Bi33GaIn34O [No. 1] by DFT (r2SCAN) -> atomic volume 31.3 Å³/atom
ordered Bi2Te2.5S0.5(100) slab [No. 8] by r²SCAN+rVV10 -> surface energy γ 0.15 J/m^2